compound; symmetry; case; theory; surface energy per unit area [J m-2]; measured
SiC; Pm-3n, cubic; (110)-oriented surface; r2SCAN; 1.52; SiC (phase not stated): mean surface energy 2.8 J/m² (ceramic)
Sn3AsTe2; P-3m1, trigonal; (01-12)-oriented surface; r2SCAN+rVV10; 0.40; -